Computed values

single Ge atom adsorbed on Mg(0001)
functional: r²SCAN+rVV10
adatom–Mg bond length (shortest) at the lowest-barrier diffusion transition state: 2.65 Å
vertical distance above the clean surface's outermost atom at the saddle of the minimum-barrier hop: 1.83 Å
adatom spin moment magnitude (Hirshfeld) at the lowest-barrier hopping saddle point: 0.00 Bohr magnetons